Simulation summary

* Cu₂Cr₃TaS₈(0001) surface (space group R3̄m), terminated by a half layer of S, with Cu beneath and, on the other side, terminated by a half layer of S, with S beneath: DFT (r2SCAN) avg. surface energy γs 1.09 J/m^2, mean tensile surface stress averaged over in-plane directions -0.1 N/m